{"formula": "the second transition state in the aqueous cleavage of the Si-O bond of Si(OH)3-OSO2OH (a cluster model of SiO2 in sulfuric acid) by HO2⁻ (keeping its O-O bond)", "case": "3 further explicit waters, etchant at 1 mol/L, associative path; at this point: 2 H transfers", "xc": "ωB97M-V/SMD//B3LYP-D4", "Wiberg bond index of the Si–O bond to the leaving group": 0.50, "IAO charge on the central Si atom [e]": 1.86, "IAO partial charge of the leaving oxygen atom [e]": -0.96}
{"formula": "a-HfO2/1L-WSe2 heterostructure", "case": "W atom (bonded to 1 H at 1.88 Å and 5 Se at 2.49 to 2.53 Å; bonded to the added H; 3.1 Å into the monolayer WSe2 from the other interface) at a Se vacancy with added 2 H (charge -1; spin moment 1 μB; 2.0 Å into the monolayer WSe2 from the interface) in a stack", "xc": "HSE06 ΔSCF on HSE06+D3(BJ) geometries", "remark": "atoms' shifts narrowly missed their lab check; one small model of the interface; the mean of any spin-split line", "W 4f core-level shift vs. the average line in pristine monolayer WSe2 [eV]": -0.56}
{"formula": "wurtzite aluminum nitride", "sg": "P6_3mc", "case": "Sb on the N site (Sb(N)), overall spin moment 0 μB when the defect charge is +4, 1 μB when it is +3, metastable arrangement when it is +3", "xc": "HSE06", "remark": "one charge is never the lowest (negative U); the spin is unsure; a lower electronic state was found; an unsure charge correction; such values missed their lab check", "photoluminescence linewidth at 0 K for recombination of a conduction-band electron with the defect in charge state +4 [eV]": 0.51}
{"formula": "HfZrO4", "sg": "Pc", "case": "Al on Hf's site next to Si on Hf's site, polar orthorhombic phase, Hf and Zr in alternate (001) planes, charge -1, atom: O with 1 Si at 1.66 Å, 1 Al at 1.88 Å and 1 Zr at 2.28 Å, 1.7 Å from the defect", "xc": "PBEsol ΔSCF on r2SCAN geometries", "remark": "such values missed their lab check", "O 1s XPS chemical shift vs. the equivalent site in the defect-free crystal [eV]": 0.82, "O 1s XPS chemical shift vs. the mean of all oxygen sites in the defect-free crystal [eV]": 0.59}